Computed values

1. rearranged form of amorphous SiO2 with OH, then modified (added HF: 4.1 per nm²), recoil ejection of SiF2(OH) from the surface, kick along the outward normal to the group SiF2(OH) as a whole, which has 1 Si-O bond to the surface and whose Si lies 2.76 Å below the highest atom, 1.45 nm² cell at 0 K: r²SCAN (remark: a learned potential made the glass) pre-recoil Si–O bond distance between the kicked species and the surface 1.60 Å, pre-kick Si-O bond length in the group 1.62 Å, mean internal Si-F bond length of the group before the kick 1.58 Å, pre-kick O-H bond length in the group 1.00 Å, sum of Bader charges over the group's atoms prior to recoil 0.78 e, Bader charge on the kicked Si atom before the kick 3.25 e